Rhenium hopping between interstitial positions in ZrSi₂ (zirconium disilicide) (Cmcm) (axes c < a < b) was studied in optB86b-vdW on r2SCAN geometries (remark: not checked against measurements), where its barrier to migration parallel to the (010) plane equals 3.59 eV, its Em (3D), upper bound equals 6.09 eV and its transition-state solution energy of Re, highest saddle, vs. elemental bulk Re equals 4.39 eV.